When HfNb$_{2}$Si$_{4}$Zr (Pmm2) is calculated with PBEsol, the E$_{form}$ is -0.51 eV per atom. We ran PET-OMAD-S (machine-learned potential) on Ge$_{2}$Sc$_{2}$Te$_{5}$ (P$\bar{3}$m1) (P$\bar{3}$m1 chemical order, 43% hetero-pairs) (remark: doubtful: it includes the strain energy of another functional's geometry) and found that its E$_{form}$ is -0.67 eV per atom. When IrNbPtW$_{5}$ (Pmm2) is calculated with vdW-DF-cx, the E$_{form}$ is -0.06 eV per atom. We ran MACE-MPA-0 (machine-learned potential) on Zn3Ga2O6 (R3m) and found that its E$_{form}$ is -1.74 eV per atom. When NbReS3Se (P3m1) is calculated with PBE+D3(BJ), the E$_{form}$ is -0.72 eV per atom. When PbPd$_{3}$S$_{4}$ (Pmmm) is calculated with PBEsol (remark: doubtful: it includes the strain energy of another functional's geometry), the E$_{form}$ is -0.29 eV per atom. We ran PBE+D3(BJ) on ZnSiN2 (P-6m2) and found that its E$_{form}$ is 0.37 eV per atom. We ran TPSS on HfTiGe2 (Pmma) (remark: doubtful: it includes the strain energy of another functional's geometry) and found that its E$_{form}$ is -0.53 eV per atom. When Nb$_{3}$P$_{4}$Ta (C2) is calculated with PBE (remark: doubtful: it includes the strain energy of another functional's geometry), the E$_{form}$ is -1.00 eV per atom. When AlO$_{2}$Se$_{2}$V (Cmmm) is calculated with TPSS (remark: doubtful: it includes the strain energy of another functional's geometry), the E$_{form}$ is -1.38 eV per atom. We ran PBEsol on CdCu$_{2}$HgS$_{4}$ (P3m1) and found that its E$_{form}$ is -0.25 eV per atom. When Zr3C (P6322) is calculated with RPBE (remark: doubtful: it includes the strain energy of another functional's geometry), the E$_{form}$ is -0.43 eV per atom. We ran PET-OMat-S (machine-learned potential) on Mo$_{2}$Ni (Fm$\bar{3}$m) and found that its E$_{form}$ is 0.68 eV per atom. We ran r2SCAN+rVV10 on CN$_{2}$Zr$_{3}$ (I4/mmm) (remark: doubtful: it includes the strain energy of another functional's geometry) and found that its E$_{form}$ is -1.78 eV per atom. We ran SevenNet-0 (machine-learned potential) on AlGaO$_{6}$Sc$_{2}$ (R3) and found that its E$_{form}$ is -2.98 eV per atom. When AgSe$_{3}$ (P4/mmm) is calculated with PBE+D3(BJ), the E$_{form}$ is 0.12 eV per atom. When CHf$_{2}$N$_{2}$Ti (I4mm) is calculated with PBEsol, the E$_{form}$ is -1.65 eV per atom. When O$_{10}$Si$_{3}$Zr$_{2}$ (C2) is calculated with r2SCAN, the E$_{form}$ is -3.16 eV per atom. When C11b CuHf$_{2}$ is calculated with SevenNet-l3i5 (machine-learned potential), the E$_{form}$ is -0.17 eV per atom. We ran PBE on In$_{3}$PSb$_{2}$ (I4/mmm) and found that its E$_{form}$ is 0.06 eV per atom. When BaLaMn2O6 (P4/mmm) (spins ferromagnetic) is calculated with PBE, the E$_{form}$ is -2.41 eV per atom. When Co$_{3}$Ir (Cmmm) is calculated with RPBE, the E$_{form}$ is 0.03 eV per atom. We ran SevenNet-l3i5 (machine-learned potential) on Co$_{2}$NiSi$_{2}$V (Pmn2$_{1}$) and found that its E$_{form}$ is -0.54 eV per atom. When F$_{2}$Mn$_{4}$O$_{9}$Ti$_{2}$ (C2/m) is calculated with PBE+U, the E$_{form}$ is -2.49 eV per atom. We ran PBE+D3(BJ) on Ga$_{8}$S$_{3}$Se$_{3}$Te$_{2}$ (P3m1) and found that its E$_{form}$ is -0.53 eV per atom. We ran PBE on MgZn5O6 (R3) and found that its E$_{form}$ is -1.65 eV per atom. We ran PBE+D3 on Al$_{2}$SSe (P$\bar{6}$m2) (remark: doubtful: it includes the strain energy of another functional's geometry) and found that its E$_{form}$ is -0.85 eV per atom. When CoH$_{3}$Sn (Cmcm) is calculated with PBE (remark: doubtful: it includes the strain energy of another functional's geometry), the E$_{form}$ is 0.28 eV per atom. We ran PET-OMat-S (machine-learned potential) on CoFeLa$_{2}$Si$_{2}$ (P$\bar{4}$m2) and found that its E$_{form}$ is -0.63 eV per atom. We ran LDA on Ge$_{2}$MgO$_{6}$Zn (R3) (remark: doubtful: it includes the strain energy of another functional's geometry) and found that its E$_{form}$ is -2.21 eV per atom. We ran SevenNet-0 (machine-learned potential) on O$_{6}$Pb$_{2}$SbSc (Fm$\bar{3}$m) and found that its E$_{form}$ is -1.89 eV per atom. When CsNaHI (P4mm) is calculated with PBE, the E$_{form}$ is -0.80 eV per atom.